Calculated properties

Calculations on the reaction O-H* + Si(nPr)Cl3 → O-Si(nPr)Cl2* + HCl (Si(nPr)Cl3 = trichloro(propyl)silane) on model SiOCH: methylated a-SiO2, 2.8 Si-CH3 nm⁻², 1.4 OH nm⁻² (1.45 nm² cell) with r2SCAN+rVV10 (remark: one patch of a glass that a learned potential made; the slab may have a lower form) yield a length of the new Si-O bond in the product of 1.62 Å.